Calculated properties

* amorphous indium gallium zinc oxide with an atomic ratio of In:Ga:Zn = 3:1:1, O atom (bonded to 3 In; 2.82 Å from the defect) at an O vacancy with one H 2.8 Å away (charge -1; as H on metal; the missing O was bonded to 3 In; the metals nearest to the vacant site are In at 1.6 Å, In at 1.8 Å, In at 2.3 Å, In at 3.2 Å and Ga at 3.6 Å): r²SCAN (remark: not checked against measurements; a learned potential made the glass; it may ionize in a larger cell; metals trap two of the electrons, and in HSE06 such forms are almost never as stable as charge +1; without the cell's charged background, about 0.2 eV higher per unit of positive charge; with the core hole its sign may differ) initial-state oxygen 1s core-electron binding energy minus its mean value in the film without defects -0.42 eV, O 1s binding energy shift without final-state effects, relative to the same atom in the absence of the defect 0.25 eV
* non-crystalline Ga₂O₃, O atom (bonded to 3 Ga; 3.22 Å from the defect) at an O vacancy (charge +2; the missing O was bonded to 4 Ga; nearest metals Ga at 2.1 Å, Ga at 2.2 Å, Ga at 2.3 Å, Ga at 2.5 Å and Ga at 3.4 Å): r²SCAN (remark: not checked against measurements; a learned potential made the glass; without the cell's charged background, about 0.2 eV higher per unit of positive charge; with the core hole its sign may differ) initial-state oxygen 1s core-electron binding energy minus its mean value in the film without defects 0.67 eV, O 1s binding energy shift without final-state effects, relative to the same atom in the absence of the defect 0.30 eV
* amorphous In-Ga-Zn oxide (In:Ga:Zn = 2:1:2), O atom (bonded to 3 In and 1 Zn; 3.79 Å from the defect) at interstitial H (charge +1; as a hydroxyl; nearest metals Zn at 2.4 Å, Zn at 2.4 Å, In at 2.5 Å, In at 2.6 Å and Ga at 2.7 Å): r²SCAN (remark: not checked against measurements; a learned potential made the glass; without the cell's charged background, about 0.2 eV higher per unit of positive charge; with the core hole its sign may differ) initial-state oxygen 1s core-electron binding energy minus its mean value in the film without defects 0.04 eV, O 1s binding energy shift without final-state effects, relative to the same atom in the absence of the defect 0.14 eV
* amorphous ternary oxide containing indium and gallium in a mole ratio of 1 to 5, O atom (bonded to 1 In and 2 Ga; 3.03 Å from the defect) at interstitial H (charge +1; as a hydroxyl; nearest metals Ga at 2.5 Å, Ga at 2.6 Å, In at 2.8 Å, Ga at 2.8 Å and In at 2.9 Å): r²SCAN (remark: not checked against measurements; a learned potential made the glass; without the cell's charged background, about 0.2 eV higher per unit of positive charge; with the core hole its sign may differ) initial-state oxygen 1s core-electron binding energy minus its mean value in the film without defects 0.29 eV, O 1s binding energy shift without final-state effects, relative to the same atom in the absence of the defect 0.16 eV
* amorphous ternary oxide containing indium and gallium in a mole ratio of 3 to 1, O atom (bonded to 4 In; 3.36 Å from the defect) at two interstitial H from a split H2 (charge 0; as one H on metal and a hydroxyl; the metals nearest to either H are In at 1.9 Å, In at 2.4 Å, Ga at 2.4 Å, In at 2.5 Å and In at 2.9 Å): r²SCAN (remark: not checked against measurements; a learned potential made the glass; with the core hole its sign may differ) initial-state oxygen 1s core-electron binding energy minus its mean value in the film without defects 0.21 eV, O 1s binding energy shift without final-state effects, relative to the same atom in the absence of the defect 0.03 eV
* amorphous InGaZnO4 (cooled at 270 K/ps), O atom (bonded to 1 In, 1 Ga and 2 Zn; 3.86 Å from the defect) at an O vacancy with one H 2.3 Å away (charge -1; as H on metal; the missing O was bonded to 2 In and 2 Zn; the metals nearest to the vacant site are Zn at 1.6 Å, In at 1.8 Å, Zn at 1.9 Å, In at 2.3 Å and Ga at 3.4 Å): r²SCAN (remark: not checked against measurements; a learned potential made the glass; it may ionize in a larger cell; metals trap two of the electrons, and in HSE06 such forms are almost never as stable as charge +1; without the cell's charged background, about 0.2 eV higher per unit of positive charge; with the core hole its sign may differ) initial-state oxygen 1s core-electron binding energy minus its mean value in the film without defects 0.39 eV, O 1s binding energy shift without final-state effects, relative to the same atom in the absence of the defect -0.13 eV
* amorphous indium gallium zinc oxide with an atomic ratio of In:Ga:Zn = 1:1:2, O atom (bonded to 1 Ga and 2 Zn; 2.93 Å from the defect) at an O vacancy (charge 0; the missing O was bonded to 1 Ga and 2 Zn; nearest metals Zn at 1.6 Å, Ga at 1.6 Å, Zn at 2.1 Å, Zn at 3.3 Å and Ga at 3.3 Å): r²SCAN (remark: not checked against measurements; a learned potential made the glass; includes a lasting rearrangement of the glass; with the core hole its sign may differ) initial-state oxygen 1s core-electron binding energy minus its mean value in the film without defects -0.38 eV, O 1s binding energy shift without final-state effects, relative to the same atom in the absence of the defect -0.08 eV
* amorphous In-Ga oxide (In:Ga = 2:1), O atom (bonded to 4 In; 3.54 Å from the defect) at an O vacancy (charge +2; the missing O was bonded to 2 In and 1 Ga; nearest metals In at 2.2 Å, In at 2.2 Å, Ga at 2.9 Å, In at 3.1 Å and Ga at 3.2 Å): r²SCAN (remark: not checked against measurements; a learned potential made the glass; without the cell's charged background, about 0.2 eV higher per unit of positive charge; with the core hole its sign may differ) initial-state oxygen 1s core-electron binding energy minus its mean value in the film without defects -0.47 eV, O 1s binding energy shift without final-state effects, relative to the same atom in the absence of the defect 0.12 eV
* amorphous indium gallium zinc oxide with an atomic ratio of In:Ga:Zn = 1:3:2, O atom (bonded to 1 In, 1 Ga and 2 Zn; 3.66 Å from the defect) at an O vacancy holding one H (charge -1; as H on metal; the missing O was bonded to 2 Ga and 2 Zn; nearest metals Ga at 1.8 Å, Zn at 2.2 Å, Ga at 2.4 Å, Zn at 3.3 Å and Ga at 3.6 Å): r²SCAN (remark: not checked against measurements; a learned potential made the glass; metals trap two of the electrons, and in HSE06 such forms are almost never as stable as charge +1; without the cell's charged background, about 0.2 eV higher per unit of positive charge; with the core hole its sign may differ) initial-state oxygen 1s core-electron binding energy minus its mean value in the film without defects -0.15 eV, O 1s binding energy shift without final-state effects, relative to the same atom in the absence of the defect 0.20 eV
* amorphous ternary oxide containing indium and zinc in a mole ratio of 2 to 1, O atom (neighbours In at 2.06 Å (which has 5 O), In at 2.09 Å (5 O), In at 2.13 Å (5 O)), sample 8, generated by quenching, no defect introduced: r²SCAN (remark: not checked against measurements; a learned potential made the glass) initial-state oxygen 1s core-electron binding energy minus its mean value in the film without defects -0.13 eV
* amorphous ternary oxide containing gallium and zinc in a mole ratio of 2 to 1, O atom (bonded to 2 Ga and 2 Zn; 3.46 Å from the defect) at interstitial H (charge -1; as H on metal; nearest metals Ga at 1.6 Å, Ga at 2.0 Å, Ga at 2.5 Å, Ga at 3.1 Å and Zn at 3.4 Å): r²SCAN (remark: not checked against measurements; a learned potential made the glass; usually not the lowest form at this charge; without the cell's charged background, about 0.2 eV higher per unit of positive charge; with the core hole its sign may differ) initial-state oxygen 1s core-electron binding energy minus its mean value in the film without defects -0.23 eV, O 1s binding energy shift without final-state effects, relative to the same atom in the absence of the defect 0.03 eV
* amorphous In2O3, O atom (bonded to 3 In; 3.01 Å from the defect) at an O vacancy holding one H (charge -1; as H on metal; the missing O was bonded to 3 In; nearest metals In at 1.7 Å, In at 1.9 Å, In at 2.2 Å, In at 3.3 Å and In at 3.7 Å): r²SCAN (remark: not checked against measurements; a learned potential made the glass; the structure isn't a minimum in HSE06; it may ionize in a larger cell; metals trap two of the electrons, and in HSE06 such forms are almost never as stable as charge +1; without the cell's charged background, about 0.2 eV higher per unit of positive charge; with the core hole its sign may differ) initial-state oxygen 1s core-electron binding energy minus its mean value in the film without defects -0.34 eV, O 1s binding energy shift without final-state effects, relative to the same atom in the absence of the defect -0.10 eV
* amorphous ternary oxide containing indium and gallium in a mole ratio of 1 to 2, O atom (bonded to 1 In and 2 Ga; 3.12 Å from the defect) at an O vacancy holding two H (charge +2; as one H on metal and a hydroxyl; the missing O was bonded to 2 In and 1 Ga; nearest metals Ga at 1.9 Å, In at 2.7 Å, Ga at 3.0 Å, Ga at 3.2 Å and In at 3.4 Å): r²SCAN (remark: not checked against measurements; a learned potential made the glass; without the cell's charged background, about 0.2 eV higher per unit of positive charge; with the core hole its sign may differ) initial-state oxygen 1s core-electron binding energy minus its mean value in the film without defects 0.40 eV, O 1s binding energy shift without final-state effects, relative to the same atom in the absence of the defect -0.17 eV
* amorphous ternary oxide containing indium and zinc in a mole ratio of 1 to 5, O atom (bonded to 4 Zn; 2.92 Å from the defect) at interstitial H (charge -1; as a hydroxyl; nearest metals Zn at 2.4 Å, Zn at 2.4 Å, Zn at 2.7 Å, Zn at 2.7 Å and Zn at 3.0 Å): r²SCAN (remark: not checked against measurements; a learned potential made the glass; it may ionize in a larger cell; metals trap two of the electrons, and in HSE06 such forms are almost never as stable as charge +1; includes a lasting rearrangement of the glass; without the cell's charged background, about 0.2 eV higher per unit of positive charge; with the core hole its sign may differ) initial-state oxygen 1s core-electron binding energy minus its mean value in the film without defects 0.03 eV, O 1s binding energy shift without final-state effects, relative to the same atom in the absence of the defect 0.04 eV
* amorphous indium gallium zinc oxide with an atomic ratio of In:Ga:Zn = 1:2:1, O atom (bonded to 1 In, 2 Ga and 1 Zn; to 1 In and 2 Ga without the defect; 1.97 Å from the defect) at an O vacancy with one H 3.9 Å away (charge -1; as H on metal; the missing O was bonded to 1 In and 2 Ga; the metals nearest to the vacant site are In at 1.4 Å, Ga at 1.7 Å, Zn at 2.2 Å, Ga at 2.8 Å and Zn at 3.6 Å): r²SCAN (remark: not checked against measurements; a learned potential made the glass; metals trap two of the electrons, and in HSE06 such forms are almost never as stable as charge +1; without the cell's charged background, about 0.2 eV higher per unit of positive charge; with the core hole its sign may differ) initial-state oxygen 1s core-electron binding energy minus its mean value in the film without defects -0.11 eV, O 1s binding energy shift without final-state effects, relative to the same atom in the absence of the defect 0.41 eV
* amorphous In-Ga-Zn oxide (In:Ga:Zn = 2:1:1), O atom (bonded to 4 In; 3.28 Å from the defect) at interstitial H (charge -1; as a hydroxyl; nearest metals In at 2.4 Å, Ga at 2.5 Å, In at 2.8 Å, In at 2.8 Å and In at 3.2 Å): r²SCAN (remark: not checked against measurements; a learned potential made the glass; it may ionize in a larger cell; metals trap two of the electrons, and in HSE06 such forms are almost never as stable as charge +1; includes a lasting rearrangement of the glass; without the cell's charged background, about 0.2 eV higher per unit of positive charge; with the core hole its sign may differ) initial-state oxygen 1s core-electron binding energy minus its mean value in the film without defects -0.02 eV, O 1s binding energy shift without final-state effects, relative to the same atom in the absence of the defect -0.01 eV